{"compound": "Li3IrPd2 intermetallic", "space_group": "P-6m2, no. 187", "method": "r²SCAN", "theoretical density [g/cm^3]": 8.72}
{"compound": "delta-Y2S3", "method": "r²SCAN", "theoretical density [g/cm^3]": 3.80, "decomposition energy (negative if stable) [meV/atom]": 9, "E_coh [eV atom⁻¹]": 5.82, "observed": "density 3.87 g/cm³ (δ), cohesive energy 5.91 eV per atom (heats of formation)"}
{"compound": "TiRu2Be intermetallic", "space_group": "Fm-3m, no. 225", "method": "GGA-PBE", "theoretical density [g/cm^3]": 8.34, "decomposition energy (negative if stable) [meV/atom]": 113, "E_coh [eV atom⁻¹]": 6.01, "density of states at the Fermi energy [per eV per atom]": 1.22}
{"compound": "copper cobalt aluminum oxide Cu2CoAlO4", "space_group": "P2/m, no. 10", "method": "r²SCAN", "theoretical density [g/cm^3]": 5.85, "decomposition energy (negative if stable) [meV/atom]": -3, "E_coh [eV atom⁻¹]": 5.13}
{"compound": "ordered Hf1.5Zr0.5PbC", "space_group": "P3m1, no. 156", "method": "r²SCAN", "theoretical density [g/cm^3]": 12.19, "decomposition energy (negative if stable) [meV/atom]": 0, "E_coh [eV atom⁻¹]": 6.45, "density of states at the Fermi energy [per eV per atom]": 0.39}
{"compound": "gamma-NH4Br", "space_group": "P4/nmm, no. 129", "method": "r2SCAN+D4", "theoretical density [g/cm^3]": 2.47, "decomposition energy (negative if stable) [meV/atom]": -91, "observed": "NH4Br (solid, Pm-3m): density 2429 kg/m³ (293 K)"}
{"compound": "sodium indium oxide NaInO2", "space_group": "R-3m, no. 166", "method": "r²SCAN", "theoretical density [g/cm^3]": 5.68}
{"compound": "thallium bismuth selenide TlBiSe2", "space_group": "R3m, no. 160", "method": "r2SCAN+rVV10", "theoretical density [g/cm^3]": 7.98, "decomposition energy (negative if stable) [meV/atom]": 14, "E_coh [eV atom⁻¹]": 3.07}